Relaxed structures from a DFT study of As on Ge's site next to Ga on Ge's site in GeO2 (P42/mnm)

They can include metastable forms and reference structures, such as a clean host or a free molecule. Learned potentials proposed many of the starting structures, and made any amorphous part.

A periodic cell (AsGaGe46O96), relaxed in HSE06:
144
Lattice="0 8.8155 8.5845 8.8155 0 -8.5845 0 8.8155 -8.5845" pbc="T T T"
O 7.465 7.465 -14.204
O 7.933 5.29 -12.871
O 5.29 7.933 -12.871
O 7.974 9.685 -12.867
O 7.448 7.448 -11.481
O 5.761 10.154 -11.45
Ge 4.408 8.815 -11.439
O 7.463 11.87 -11.445
O 7.956 5.268 -10.015
Ge 6.612 6.612 -10.001
O 5.268 7.956 -10.015
O 3.557 9.666 -10.013
O 7.952 9.653 -10.024
Ge 6.605 11.019 -10.017
O 5.248 12.349 -10.026
O 7.97 14.069 -10.02
O 7.468 3.059 -8.582
O 5.758 5.758 -8.585
O 3.059 7.468 -8.582
O 7.465 7.465 -8.585
Ge 4.407 8.816 -8.579
O 5.755 10.164 -8.582
O 7.466 11.861 -8.59
Ge 6.612 2.198 -7.153
O 5.261 3.554 -7.154
O 3.554 5.261 -7.154
O 7.961 5.263 -7.153
Ge 2.198 6.612 -7.153
O 5.263 7.961 -7.153
O 3.554 9.669 -7.151
O 7.962 9.669 -7.154
Ge 2.204 11.019 -7.161
Ge 6.611 11.025 -7.153
O 7.996 14.043 -7.153
Ga 6.611 15.427 -7.172
O 7.95 0.836 -7.143
Ge 6.612 6.612 -7.148
O 0.836 7.951 -7.143
O 5.273 12.388 -7.143
O 5.758 1.351 -5.716
O 3.057 3.057 -5.714
O 7.466 3.056 -5.724
Ge 4.407 4.407 -5.724
O 1.351 5.758 -5.716
O 5.758 5.758 -5.723
O 3.056 7.466 -5.724
O 7.465 7.465 -5.723
Ge 0.005 8.821 -5.71
Ge 4.408 8.816 -5.721
O 1.351 10.167 -5.725
O 5.757 10.167 -5.724
O 3.056 11.872 -5.725
O 7.465 11.872 -5.716
Ge 4.402 13.218 -5.71
O 5.758 14.574 -5.62
Ge 2.204 2.204 -4.291
Ge 6.61 2.209 -4.292
O 5.261 3.554 -4.293
O 3.554 5.261 -4.293
O 7.964 5.259 -4.293
Ge 2.209 6.61 -4.292
Ge 6.612 6.612 -4.289
O 0.87 7.974 -4.283
O 5.259 7.964 -4.293
O 3.552 9.671 -4.29
O 7.962 9.67 -4.293
Ge 2.204 11.019 -4.298
Ge 6.613 11.014 -4.292
O 0.855 12.368 -4.29
O 5.249 12.353 -4.283
O 3.538 14.065 -4.283
As 6.612 15.427 -4.3
O 3.053 3.054 -2.867
Ge 0 4.408 -2.854
Ge 4.41 4.41 -2.863
O 1.338 5.761 -2.866
O 5.758 5.758 -2.869
O 3.054 7.463 -2.86
O 7.465 7.465 -2.869
Ge 0.025 8.841 -2.865
Ge 4.408 8.815 -2.858
Ge 8.813 8.813 -2.863
O 1.356 10.171 -2.86
O 5.76 10.169 -2.861
O 3.052 11.867 -2.86
O 7.462 11.885 -2.866
Ge 0 13.223 -2.858
Ge 4.382 13.198 -2.865
O 1.353 14.576 -2.861
O 5.775 14.591 -2.896
O 3.07 16.278 -2.866
Ge 2.204 2.204 -1.427
O 0.851 3.557 -1.429
O 3.533 5.248 -1.442
Ge 2.203 6.605 -1.432
Ge 6.611 6.612 -1.425
O 0.838 7.952 -1.439
O 5.253 7.97 -1.436
O 3.55 9.673 -1.431
O 7.976 9.69 -1.442
Ge 2.204 11.019 -1.424
Ge 6.619 11.02 -1.432
O 0.858 12.365 -1.431
O 5.271 12.386 -1.439
O 3.57 14.087 -1.439
Ge 2.204 15.434 -1.432
O 0.874 16.791 -1.442
O 5.738 5.738 -0.058
O 7.485 7.485 -0.058
O 1.347 1.347 0.002
O 3.061 3.061 0.002
Ge 0 4.407 0.006
Ge 4.428 4.428 -0.008
O 1.348 5.755 0.002
O 3.046 7.466 -0.005
Ge 0.002 8.818 0
Ge 4.407 8.817 0.002
Ge 8.795 8.795 -0.008
O 1.347 10.162 -0.006
O 5.757 10.178 -0.005
O 3.061 11.877 -0.006
Ge 0.001 13.222 0.002
Ge 4.406 13.221 0
O 1.362 14.573 -0.005
O 0.853 3.554 1.434
O 3.572 5.273 1.442
Ge 2.21 6.611 1.431
O 0.854 7.962 1.43
O 5.227 7.996 1.431
O 3.533 9.69 1.426
Ge 2.204 11.019 1.432
O 0.875 12.349 1.426
Ge 4.403 8.821 2.839
Ge 0.005 13.218 2.839
Ge 0 4.408 2.864
O 1.351 5.758 2.86
O 3.057 7.465 2.868
Ge 0 8.816 2.861
O 1.35 10.166 2.871
Ge 2.199 6.613 4.293
O 0.854 7.962 4.291
O 3.573 9.65 4.289
O 0.835 12.388 4.289
O 1.354 10.17 5.717

A periodic cell (AsGaGe46O96), relaxed in DD-r2SCAN (24.9% exact exchange):
144
Lattice="0 8.7384 8.5328 8.7384 0 -8.5328 0 8.7384 -8.5328" pbc="T T T"
O 7.402 7.402 -14.118
O 7.861 5.247 -12.793
O 5.246 7.861 -12.793
O 7.901 9.603 -12.789
O 7.385 7.385 -11.412
Ge 4.368 8.739 -11.37
O 5.707 10.062 -11.381
O 7.4 11.769 -11.376
O 7.883 5.224 -9.955
O 5.224 7.884 -9.955
O 3.523 9.585 -9.952
O 7.879 9.571 -9.963
Ge 6.547 10.922 -9.956
O 5.204 12.238 -9.966
O 7.897 13.949 -9.96
Ge 6.553 6.554 -9.94
O 7.405 3.036 -8.53
O 5.705 5.705 -8.533
O 3.035 7.405 -8.53
O 7.402 7.403 -8.533
Ge 4.368 8.739 -8.527
O 1.332 10.071 -8.53
O 5.702 10.072 -8.53
O 3.036 11.775 -8.53
O 7.403 11.76 -8.538
O 7.879 0.832 -7.1
Ge 6.554 2.179 -7.11
O 5.217 3.52 -7.111
O 3.52 5.218 -7.111
O 7.888 5.219 -7.109
Ge 2.178 6.554 -7.11
Ge 6.553 6.554 -7.104
O 0.831 7.879 -7.1
O 5.219 7.888 -7.109
O 3.52 9.587 -7.107
O 7.889 9.588 -7.111
Ge 2.184 10.923 -7.116
Ge 6.553 10.929 -7.11
O 5.228 12.276 -7.1
O 7.923 13.923 -7.11
Ga 6.553 15.292 -7.13
O 5.704 1.337 -5.681
O 3.033 3.033 -5.68
O 7.403 3.032 -5.69
Ge 4.369 4.369 -5.688
O 1.336 5.705 -5.681
O 5.705 5.705 -5.688
O 3.032 7.403 -5.69
O 7.402 7.403 -5.688
Ge 0.005 8.743 -5.676
Ge 4.369 8.739 -5.686
O 1.337 10.076 -5.69
O 5.704 10.075 -5.69
O 3.032 11.771 -5.69
O 7.402 11.771 -5.681
Ge 4.364 13.103 -5.676
O 5.705 14.444 -5.585
Ge 2.184 2.185 -4.266
Ge 6.552 2.19 -4.266
O 5.217 3.52 -4.267
O 3.519 5.218 -4.267
O 7.892 5.216 -4.267
Ge 2.189 6.553 -4.266
Ge 6.553 6.554 -4.263
O 0.864 7.901 -4.257
O 5.215 7.892 -4.267
O 3.519 9.589 -4.264
O 7.89 9.588 -4.267
Ge 2.184 10.923 -4.27
Ge 6.554 10.918 -4.266
O 5.206 12.244 -4.257
O 0.85 12.258 -4.264
O 3.505 13.945 -4.257
As 6.553 15.292 -4.274
O 5.705 5.705 -2.851
O 7.402 7.403 -2.851
O 5.722 14.461 -2.879
O 3.029 3.03 -2.85
Ge 0 4.369 -2.837
Ge 4.371 4.371 -2.845
O 1.323 5.708 -2.848
O 3.03 7.4 -2.843
Ge 4.369 8.739 -2.84
Ge 8.736 8.737 -2.845
Ge 0.022 8.761 -2.848
O 1.341 10.08 -2.842
O 5.707 10.078 -2.843
O 3.028 11.767 -2.842
O 7.4 11.784 -2.848
Ge 0 13.108 -2.84
Ge 4.346 13.085 -2.848
O 1.339 14.446 -2.843
O 3.045 16.139 -2.848
Ge 2.184 2.185 -1.419
O 0.846 3.523 -1.42
O 3.499 5.204 -1.433
Ge 2.183 6.548 -1.423
Ge 6.553 6.554 -1.415
O 0.832 7.88 -1.43
O 5.21 7.897 -1.427
O 3.516 9.591 -1.421
O 7.903 9.609 -1.433
Ge 2.184 10.923 -1.416
Ge 6.56 10.924 -1.423
O 0.852 12.255 -1.421
O 5.228 12.275 -1.43
O 3.536 13.967 -1.43
Ge 2.185 15.299 -1.423
O 0.87 16.642 -1.433
O 5.684 5.685 -0.059
O 7.423 7.423 -0.059
Ge 0 4.369 0.006
Ge 4.387 4.387 -0.007
O 1.333 5.703 0.003
O 3.021 7.404 -0.005
Ge 0.001 8.74 0
Ge 4.369 8.739 0.002
Ge 8.72 8.721 -0.007
O 1.332 10.071 -0.006
O 5.704 10.086 -0.005
O 3.037 11.776 -0.006
Ge 0 13.108 0.002
Ge 4.367 13.106 0
O 1.347 14.443 -0.005
O 0.848 3.521 1.425
O 3.537 5.229 1.433
Ge 2.19 6.554 1.423
O 0.849 7.89 1.422
O 5.184 7.923 1.423
O 3.5 9.607 1.417
Ge 2.184 10.923 1.423
O 0.868 12.239 1.417
Ge 0 4.369 2.847
O 1.337 5.705 2.843
Ge 0 8.739 2.844
Ge 4.364 8.743 2.822
Ge 0.005 13.103 2.822
O 3.032 7.403 2.851
O 1.336 10.075 2.853
Ge 2.179 6.555 4.267
O 0.849 7.89 4.266
O 3.538 9.569 4.264
O 0.831 12.277 4.264
O 1.339 10.078 5.683

A periodic cell (AsGaGe46O96), relaxed in r2SCAN:
144
Lattice="0 8.8232 8.6103 8.8232 0 -8.6103 0 8.8232 -8.6103" pbc="T T T"
O 7.473 7.473 -14.254
O 7.941 5.293 -12.91
O 5.293 7.942 -12.91
O 7.979 9.695 -12.906
O 7.457 7.458 -11.512
Ge 4.41 8.824 -11.473
O 5.764 10.162 -11.484
O 7.47 11.882 -11.479
O 7.957 9.663 -10.053
O 5.253 12.358 -10.056
O 7.961 5.273 -10.045
Ge 6.617 6.618 -10.03
O 5.273 7.962 -10.045
O 3.558 9.676 -10.043
Ge 6.61 11.029 -10.046
O 7.975 14.083 -10.05
O 7.475 3.063 -8.608
O 5.761 5.762 -8.61
O 3.063 7.476 -8.608
O 7.473 7.473 -8.61
Ge 4.411 8.824 -8.604
O 1.346 10.17 -8.608
O 5.759 10.172 -8.608
O 3.065 11.888 -8.608
O 7.474 11.873 -8.615
O 7.956 0.838 -7.164
Ge 6.617 2.2 -7.174
O 5.267 3.556 -7.175
O 3.555 5.267 -7.175
O 7.966 5.269 -7.173
Ge 2.2 6.618 -7.174
Ge 6.617 6.618 -7.168
O 0.838 7.957 -7.164
O 5.268 7.966 -7.173
O 3.556 9.679 -7.172
O 7.967 9.679 -7.175
Ge 2.205 11.029 -7.182
Ge 6.617 11.035 -7.174
O 5.278 12.397 -7.164
O 8 14.058 -7.175
Ga 6.617 15.441 -7.195
O 5.761 1.351 -5.733
O 3.061 3.061 -5.731
O 7.473 3.06 -5.741
Ge 4.411 4.411 -5.74
O 1.351 5.762 -5.733
O 5.762 5.762 -5.739
O 3.06 7.474 -5.741
O 7.473 7.473 -5.739
Ge 0.005 8.829 -5.728
Ge 4.411 8.824 -5.737
O 1.351 10.175 -5.742
O 5.761 10.175 -5.741
O 3.06 11.883 -5.742
O 7.473 11.884 -5.733
Ge 4.406 13.229 -5.728
O 5.761 14.585 -5.644
Ge 2.205 2.206 -4.304
Ge 6.616 2.211 -4.304
O 5.266 3.556 -4.306
O 3.555 5.267 -4.306
O 7.97 5.265 -4.305
Ge 2.211 6.616 -4.304
Ge 6.617 6.618 -4.301
O 0.871 7.98 -4.296
O 5.265 7.97 -4.305
O 3.554 9.681 -4.303
O 7.968 9.68 -4.306
Ge 2.205 11.029 -4.31
Ge 6.618 11.024 -4.304
O 0.857 12.378 -4.303
O 5.255 12.363 -4.296
O 3.54 14.079 -4.296
As 6.617 15.441 -4.315
O 3.057 3.058 -2.876
Ge 0.001 4.411 -2.862
Ge 4.413 4.414 -2.871
O 1.338 5.765 -2.874
O 5.762 5.762 -2.877
O 3.058 7.471 -2.869
O 7.473 7.473 -2.877
Ge 0.024 8.848 -2.873
Ge 4.411 8.823 -2.866
Ge 8.821 8.821 -2.871
O 1.355 10.179 -2.868
O 5.764 10.177 -2.869
O 3.055 11.879 -2.868
O 7.47 11.897 -2.874
Ge 0 13.235 -2.866
Ge 4.387 13.21 -2.873
O 1.353 14.588 -2.869
O 5.777 14.601 -2.901
O 3.073 16.294 -2.874
Ge 2.205 2.206 -1.431
O 0.853 3.559 -1.432
O 3.535 5.253 -1.446
Ge 2.205 6.611 -1.436
Ge 6.617 6.618 -1.428
O 0.839 7.958 -1.443
O 5.259 7.975 -1.44
O 3.552 9.683 -1.434
O 7.981 9.7 -1.446
Ge 2.205 11.029 -1.428
Ge 6.624 11.03 -1.436
O 0.859 12.376 -1.434
O 5.277 12.395 -1.443
O 3.571 14.101 -1.443
Ge 2.206 15.448 -1.436
O 0.876 16.805 -1.446
O 5.742 5.743 -0.056
O 7.492 7.492 -0.056
Ge 0 4.411 0.007
Ge 4.431 4.432 -0.007
O 1.348 5.759 0.003
O 3.049 7.474 -0.005
Ge 0.002 8.825 0
Ge 4.411 8.823 0.003
Ge 8.803 8.803 -0.007
O 1.346 10.17 -0.005
O 5.761 10.185 -0.005
O 3.065 11.888 -0.005
Ge 0 13.235 0.003
Ge 4.409 13.233 0
O 1.361 14.584 -0.005
O 0.855 3.556 1.438
O 3.573 5.279 1.446
Ge 2.211 6.617 1.436
O 0.856 7.968 1.435
O 5.234 8 1.435
O 3.535 9.7 1.43
Ge 2.205 11.029 1.436
O 0.876 12.359 1.43
Ge 4.406 8.829 2.847
Ge 0.005 13.23 2.847
Ge 0 4.412 2.873
O 1.351 5.762 2.869
O 3.06 7.473 2.877
Ge 0 8.824 2.87
O 1.35 10.174 2.879
Ge 2.2 6.619 4.306
O 0.856 7.968 4.304
O 3.573 9.661 4.302
O 0.837 12.397 4.302
O 1.354 10.177 5.735
